First-principles data

- Au3Rb3Sb2(0001) [R-3m]: the study of adsorption in HSE06 (starting from r2SCAN+rVV10's structures) energy of adsorption of CO from the Heyd–Scuseria–Ernzerhof (HSE06) functional -0.09 eV
- Al3CuHf2 [R-3m]: r2SCAN meta-GGA E_form -0.50 eV per atom